First-principles data

[MS1] SnGe2SiSe4S4 in #3: E_mix (ref. SnGe2SiSe8 and SnGe2SiS8, both P2) = 5.796 meV per atom